Calculated properties

Q: What does DFT-r2SCAN give for TiNbVO6 [Pc] (remark: the magnetic order is undecided)?
A: The largest atomic moment is 1.44 μB, the magnetisation is 0.24 T and the lead of parallel spins over the best other order is -1 meV per magnetic atom.